Calculated properties

orthorhombic antimony(III) selenide (No. 62); r²SCAN+D3; highest Γ phonon frequency (with NAC): 232 1/cm
zinc-blende cadmium(II) telluride (No. 216); HSE06; highest Γ phonon frequency (with NAC): 163 1/cm; long-wavelength LO phonon frequency ω_LO: 163 1/cm [experimental value: zone-centre LO phonon 171 cm⁻¹ (sphalerite)]